Calculated properties

Task: estimate the r2SCAN result for an O atom (bonded to 3 In and 1 Zn; 3.14 Å from the defect) at an O vacancy (charge +2; the missing O was bonded to 2 In and 2 Ga; nearest metals Ga at 2.4 Å, In at 2.5 Å, Ga at 2.6 Å, In at 2.9 Å and In at 3.6 Å) in amorphous 2:3:1 indium-gallium-zinc oxide (remark: such values missed their lab check; a learned potential made the glass).
Answer: ¹⁷O quadrupole coupling C_Q (eQV_zz/h) -2.80 MHz and η (EFG) 0.33

Q: What does rev-vdW-DF2 give for the C2H5 adsorbate on the Si termination of HfSi(210) (axis convention b < c < a)?
A: The d(C_ads–Si_surf), shortest is 1.99 Å, the d(C_ads–Hf_surf), shortest is 2.74 Å, the d(H_ads–Hf_surf), shortest is 2.18 Å, the maximum C–H bond distance in the adsorbate is 1.14 Å and the carbon–carbon bond length in the adsorbate is 1.53 Å.

Q: What does r2SCAN give for vacancy-mediated Cd diffusion in cubic HfN in Fm-3m, #225 (substitutional on the N site, paired with V_N) (remark: this method missed its lab check)?
A: The activation energy for diffusion with a frozen-in vacancy concentration is 2.91 eV.

Task: estimate the BEEF-vdW on rev-vdW-DF2 geometries result for an ordered monolayer of the carboxylic acid C7H6O2 (R-COOH → RCOO* + H*, R = phenyl, H* on a surface anion) on uncoated RuO2(110) substrate (remark: not checked against measurements; r2SCAN+rVV10's magnetism here may be an artefact; a small difference, which magnifies errors; at one density or more, not every molecule is bonded to the surface; at one density or more, protons moved, so the layer isn't quite the equation's product; at one density or more, without spin, though the layer may be magnetic).
Answer: energy change per molecule added on taking the packing density from 3.40 to 5.10 per nm² (negative if energy is released) -0.7 eV

Task: estimate the HISS result for the (Ga_Al–V_O) defect complex in alpha-Al2O3 in R-3c, #167 (net spin moment: 0 μB for charge +2, 1 μB for charge +1, metastable defect configuration for charge +2) (remark: one charge is never the lowest (negative U); this method missed its lab check).
Answer: (2+/+) double donor level above the valence band 3.90 eV and (2+/+) double donor level below the conduction band 5.55 eV

Task: estimate the r2SCAN result for an O atom (bonded to 2 Ga and 1 Zn; 3.69 Å from the defect) at interstitial H (charge -1; as a hydroxyl; nearest metals Ga at 2.3 Å, Ga at 2.5 Å, Ga at 2.6 Å, Zn at 2.7 Å and Ga at 2.9 Å) in a-Ga-Zn-O (cation ratio Ga:Zn = 5:1) (remark: such values missed their lab check; a learned potential made the glass; metals trap two of the electrons).
Answer: ¹⁷O quadrupole coupling C_Q (eQV_zz/h) 5.66 MHz and η (EFG) 0.30

Q: What does r2SCAN give for the (C_O–Sr_Hf) defect complex in m-HfO2 (+2 charge state, on the oxygen site with 3 hafnium neighbors between 2.04 and 2.14 Å)?
A: The q_Bader(O) for one atom 3.2 Å from the defect center is -1.34 e, the average Bader charge of 2 O atoms 3.3 Å from the defect center is -1.33 e, the q_Bader(Hf) for one atom 3.3 Å from the defect center is 2.60 e, the q_Bader(O) for one atom 3.4 Å from the defect center (lower of 2 distinct values at this distance) is -1.38 e, the Bader charge of one O atom 3.4 Å from the defect center (higher value of the 2 types at that distance) is -1.30 e and the q_Bader(O) for one atom 3.6 Å from the defect center is -1.34 e.

Q: What does HSE06 on r²SCAN geometries give for GaN (P63mc) with Zr on 2.78% of the Ga sites (1.2×10²¹ cm⁻³) (periodic array of neutral dopants, at the undoped r2SCAN lattice, no spin-orbit coupling) (remark: this method missed its lab check)?
A: The calculated carrier-induced bandgap shift at matched electron density (undoped host, uniform neutralising background) is -0.132 eV, the optical band gap widening (undoped host, same electron concentration, jellium background) is 1.437 eV, the electron optical effective mass (undoped host, same electron concentration, jellium background) is 0.436 mₑ and the bare plasma frequency ω_p of the dopant-free host with equally many electrons in jellium is 1.96 eV.

Q: What does PBEsol give for rock-salt SrO with 4 Ba for Sr in 16 formula units (one quasi-random cell, stress-free, space group P1) (remark: not checked against measurements)?
A: The calculated band-gap energy is 2.38 eV.

Task: estimate the PBEsol result for the band of the antisymmetric C-H stretch of CH3 bonded to three Ru (one mode per cell) at the reacting site after the step AlMe3 → AlMe2* + Me* on Ru(0001) with a (2×2) O adlayer at quarter-monolayer coverage in hcp hollows (lateral cell size 1.0 nm²) (remark: the product may have lower forms).
Answer: avg. bond length (stretching bonds) 1.111 Å

Q: What does HSE06 give for tetragonal P42/nmc Hf0.5Zr0.5O2 with Zn and W substituting 6.25% and 6.25% of the cations, respectively (zero pressure, one Hf14Zr14Zn2W2O64 SQS) (remark: not checked against measurements; the tetragonal cell is distorted, and is tetragonal only on average; the cell is held, and may deform if free)?
A: The one third of the trace of the optical dielectric tensor is 4.55.

Task: estimate the RPBE ΔSCF on r²SCAN+rVV10 geometries result for a Cl atom (bonded to Zr, and to W of the surface; one of 3 alike) of intact adsorbed ZrCl4 on bare W(110) (coverage 0.88 per nm²) (remark: its lab check passed, but had no case like this; partly dissociated, with a bond stretched by over 18%).
Answer: Cl 2p3/2 core-level binding energy relative to E_F (calibrated against one experimental peak) 198.95 eV